{"compound": "bare W(110)", "system": "bis(cyclopentadienyl)dihydridomolybdenum adsorbed on a full inhibitor layer of bis(dimethylamino)dimethylsilane (bound by SiMe2(NMe2)2 → SiC4H12N* + C2H6N*; 1.3 per nm²), 1.48 nm² cell", "method": "r²SCAN+rVV10", "remark": "not checked against measurements", "molecular ΔE_ads (negative for binding) [eV]": -0.69}
{"compound": "clean m-HfO2(-111)", "system": "F atom (bonded to 2 Hf of the surface) of reacted XeF2 (split into Xe (on Hf) and 2 × F (on Hf)), areal coverage of 0.76 per square nanometer", "method": "PBEsol ΔSCF on r²SCAN+rVV10 geometries", "remark": "not checked against measurements; other products may be lower", "F 1s CLS vs. Xe-bonded F in gas-phase XeF2 [eV]": -1.23}
{"compound": "initially clean (0001) facet of α-phase Al2O3 with HBr adsorbed to a surface density of 5.1 × 10¹⁴ molecules/cm²", "system": "removal of one surface atom as H2O(g), A = 1.37 nm² per surface cell", "method": "RPBE//r²SCAN+rVV10", "remark": "not checked against measurements; an upper bound", "removal energy at the easiest site found, with any ligands taken from the surface [eV]": 1.47}
{"compound": "amorphous InGaZnO4 of low density (4.75 g/cm³)", "system": "In atom (neighbours O at 2.07, 2.07, 2.10, 2.13 and 2.30 Å; nearest metal Zn at 2.82 Å; 2.6 Å from the defect) at an O vacancy holding one H (charge 0; as H on metal; the missing O was bonded to 2 In, 1 Ga and 1 Zn; nearest metals Zn at 2.0 Å, Ga at 2.2 Å, In at 2.6 Å, In at 2.9 Å and Ga at 3.2 Å)", "method": "LAK on r²SCAN geometries", "remark": "a learned potential made the glass; this form is never the stable one in HSE06", "local s spin magnetization inside the PAW sphere [electrons]": 0.011, "on-site p spin magnetisation within the PAW radius [electrons]": 0.007, "d contribution to the atomic spin moment inside the PAW sphere [electrons]": 0.000}
{"compound": "α-cristobalite SiO2(101) with 4.9 single silanols per nm²", "system": "reaction O-SiH3* + NH3 → O-SiH2(NH2)* + H2 (co-reactant's ligand exchange; following O-H* + SiH3(NiPr2) → O-SiH3* + HNiPr2; the grafted Si is bonded to one O of the surface), 1.63 nm² cell", "method": "transition-state theory on ωB97M-V//r²SCAN+rVV10 with a CCSD(T) cluster correction", "remark": "r2SCAN+rVV10 missed its lab check on barriers; a higher saddle may lie on the way", "log10 of the rate in s⁻¹ per unoccupied site for gas-phase reactant at 1 Torr crossing the barrier at 100 °C": -11.0, "log10 of the rate in s⁻¹ per unoccupied site for gas-phase reactant at 1 Torr crossing the barrier at 200 °C": -8.6, "log10 of the rate in s⁻¹ per unoccupied site for gas-phase reactant at 1 Torr crossing the barrier at 300 °C": -7.1, "log10 of the rate in s⁻¹ per unoccupied site for gas-phase reactant at 1 Torr crossing the barrier at 400 °C": -6.0, "log10(k/s⁻¹) from the adsorbed state at 100 °C": -9.0, "log10(k/s⁻¹) from the adsorbed state at 200 °C": -5.0}
{"compound": "(001)-oriented SrTiO3/BaTiO3 perovskite superlattice", "system": "1 and 1 cation planes in turn, stress-free, space group Cm, pseudocubic axes a ≤ b", "method": "DFT-LDA", "remark": "not checked against measurements", "a-axis lattice constant [Å]": 3.903, "unit-cell edge length b [Å]": 3.903, "unit cell parameter c [Å]": 3.897, "volume per formula unit [Å3]": 59.37, "mean bridging-anion bond angle between neighbouring octahedra [°]": 175.8}
{"compound": "isolated Cu⁰–Ba⁰ atom pair", "system": "lowest-energy state found, with respect to the isolated atoms", "method": "scalar-relativistic LDA", "remark": "not checked against measurements", "two-body interaction energy at 0.7 Å separation [eV]": 731.7, "two-body interaction energy at 0.8 Å separation [eV]": 434.2, "two-body interaction energy at 0.9 Å separation [eV]": 258.1, "two-body interaction energy at 1 Å separation [eV]": 156.2, "two-body interaction energy at 1.1 Å separation [eV]": 96.88, "two-body interaction energy at 1.2 Å separation [eV]": 61.26}
{"compound": "bare CoSi2(111), ending in a Si-Co-Si trilayer", "system": "surface Si atom (bonded to 4 Co and 3 Si, and to Mo of the adsorbate; 1.5 Å below the adsorbate-free surface's top heavy atom) beside intact adsorbed MoO2Cl2, coverage 0.91 per nm²", "method": "r²SCAN+rVV10", "remark": "partly dissociated, with a bond stretched by over 18%", "d_min(Si–Co) [Å]": 2.19, "Si-Co bond length (max) [Å]": 2.36, "smallest bond length d(Si–Si) [Å]": 2.56, "length of the longest silicon–silicon bond [Å]": 2.60, "surface–adsorbate Si–Mo bond length [Å]": 2.53}
{"compound": "gas-phase reaction MnBr(CO)5 → MnBr(CO)4 + CO", "method": "CCSD(T)//PBE0-D3(BJ)", "bond dissociation enthalpy, ΔH_298 [kJ mol⁻¹]": 121.2}
{"compound": "RhCp(CO) adsorbed on Al/Rh-terminated RhAl(110)", "method": "optB88-vdW//rev-vdW-DF2", "remark": "the same calculation in rev-vdW-DF2 missed its lab check", "formation energy relative to Rh(s), CH4(g), H2O(g) and H2(g) [eV]": 5.87}
{"compound": "aqueous etch step in which HF plus H3O⁺ breaks the Si-O bond of Si(OH)2F-OH", "system": "microsolvated by 3 additional H2O, c(preassociated etchant) = 1 mol/L, associative path", "method": "r²SCAN-D4/SMD//B3LYP-D4", "remark": "this method missed its lab check", "ΔG of the reactant complex vs. separated reactants (25 °C) [kJ mol⁻¹]": 18.4, "ΔG_TS1 referenced to the separate reactants (Si–F bond making and H transfer, T = 25 °C) [kJ mol⁻¹]": 43.7, "free energy of intermediate 1 (adduct) at 25 °C with respect to the separated reactants [kJ mol⁻¹]": 25.4, "ΔG(separated reactants → adduct Int2) at 25 °C [kJ mol⁻¹]": 12.4, "relative Gibbs energy of TS3 (Si-O scission, 25 °C, separated reactants = 0) [kJ mol⁻¹]": 24.4, "Gibbs free energy of the product complex relative to the separated reactants at 25 °C [kJ mol⁻¹]": 0.1}
{"compound": "SiHCl(ads) → SiCl(ads) + H(ads) on the Cu(111) surface", "method": "harmonic transition-state theory on optB88-vdW//rev-vdW-DF2", "remark": "the same calculation in rev-vdW-DF2 missed its lab check on barriers", "log10 of the forward rate constant in s⁻¹ at 200 °C": 10.1, "log10 of the forward rate constant in s⁻¹ at 300 °C": 10.5, "log10 of the forward rate constant in s⁻¹ at 400 °C": 10.9, "log10 of the reverse reaction rate per site in s⁻¹ at unit coverages and 300 °C": 10.4}
{"compound": "aqueous half-reaction [Au(C2O4)(OH)(H2O)] + 2 e⁻ ⇌ [Au(C2O4)(OH)]²⁻ + H2O", "system": "ligand, in any protonation state: oxalate", "method": "ωB97M-V/SMD//B3LYP-D4 with 12 explicit outer waters", "remark": "the method's mean absolute error on like measurements is 0.19 V", "standard electrode potential relative to the standard hydrogen electrode (SHE) [V]": 0.89}
{"compound": "cubic STO", "system": "Al_{Sr}", "method": "HSE06 hybrid DFT", "remark": "this method missed its lab check", "upper limit of the stable charge-state range [e]": 1, "lowest value of q among the stable charge states [e]": 0.00}
{"compound": "isolated Li⁰–Pb⁰ atom pair", "system": "lowest-energy state found, with respect to the isolated atoms", "method": "scalar-relativistic Hartree-Fock", "remark": "not checked against measurements; lacks spin-orbit coupling, which matters here", "two-body interaction energy at 1.3 Å separation [eV]": 14.36, "two-body interaction energy at 1.4 Å separation [eV]": 10.12, "two-body interaction energy at 1.5 Å separation [eV]": 7.074, "two-body interaction energy at 1.6 Å separation [eV]": 4.826, "two-body interaction energy at 1.8 Å separation [eV]": 1.922, "two-body interaction energy at 2 Å separation [eV]": 0.351}
{"compound": "carbon", "space_group": "Fd-3m, no. 227", "system": "O_{i}", "method": "HSE06 hybrid DFT", "remark": "a further charge may be stable; a lower state may be missing; this method missed its lab check", "only stable charge state [e]": 0.00}
{"compound": "regular Si-Si bond near the interface of SiO2 on Si(001) under 1.5% biaxial compression", "system": "1.5 Å into Si from interface 1, site bonded to 1 O and 3 Si", "method": "r2SCAN meta-GGA", "remark": "one site in one model; one charge is only metastable; a lower state of another sort isn't counted; the same calculation in HSE06 missed its lab check", "+2/0 CTL with respect to the VBM of Si [eV]": -0.82}
{"compound": "HCl-treated ZnO(10-10) (wurtzite, bare before treatment, 3.0 molecules adsorbed per nm²)", "system": "A = 1.34 nm² per surface cell", "method": "RPBE//r²SCAN+rVV10", "vacuum potential energy step change from the unmodified surface, relative to the deep-slab potential [eV]": 0.77}
{"compound": "dissociative electron attachment to gas-phase TeF3 yielding F⁻ and TeF2", "method": "ωB97M-V//ωB97X-D3(BJ)", "remark": "not checked against measurements", "thermochemical threshold Eth(0 K) [eV]": -0.12}
{"compound": "amorphous indium-zinc oxide (2:1 In:Zn)", "system": "In atom (bonded to 4 O; to 5 O without the defect; 2.40 Å from the defect) at an O vacancy (charge 0; the missing O was bonded to 2 In and 2 Zn; nearest metals In at 1.7 Å, Zn at 2.2 Å, In at 2.4 Å, Zn at 2.6 Å and Zn at 3.3 Å)", "method": "LAK on r²SCAN geometries", "remark": "such values missed their lab check, which had only other elements; a learned potential made the glass", "nuclear quadrupole interaction constant C_Q(¹¹⁵In) [MHz]": 254}
{"compound": "COS on the hydroxylated (-111) facet of monoclinic-phase ZrO2 bearing 4.5 bridging OH nm⁻²", "system": "molecular adsorbate, areal density 0.75 nm⁻²", "method": "RPBE-D3//r²SCAN+rVV10", "remark": "not checked against measurements; a bond of the surface opens", "E_ads (negative for stable adsorption) [eV]": -0.52}
{"compound": "isolated O⁰–Ge⁰ atom pair", "system": "lowest-energy state found, with respect to the isolated atoms", "method": "scalar-relativistic PBE0", "remark": "not checked against measurements", "two-body interaction energy at 0.15 Å separation [eV]": 8664.6, "two-body interaction energy at 0.2 Å separation [eV]": 4934.3, "two-body interaction energy at 0.25 Å separation [eV]": 3122.1, "two-body interaction energy at 0.3 Å separation [eV]": 2112.9, "two-body interaction energy at 0.35 Å separation [eV]": 1430.8, "two-body interaction energy at 0.4 Å separation [eV]": 988.1}
{"compound": "Mo(110) surface covered by half a monolayer of oxygen on triply coordinated sites in a (2×1) pattern", "system": "reaction aniline → C6H6N* + H* (by C-H scission, on the surface's metal atoms), slab cell with a surface area of 1.12 nm²", "method": "optB88-vdW//r²SCAN+rVV10", "remark": "r2SCAN+rVV10 missed its lab check on barriers", "ETS − EIS, with the adsorbed state as initial state (IS) [eV]": 1.29, "ΔETS (vs. separated reactants) [eV]": -0.06}
{"compound": "an O vacancy near the interface of Al2O3 on Al0.25Ga0.75N(0001)", "system": "3.0 Å into the amorphous Al2O3 from interface 1, the Ga face, (0001), of Al0.25Ga0.75N against Al2O3, at a site bonded to 4 Al", "method": "r2SCAN meta-GGA", "remark": "one site in one model; a lower structure may be missing; the same calculation in HSE06 missed its lab check", "(+2/+1) charge transition level above the VBM of Al0.25Ga0.75N [eV]": 2.60}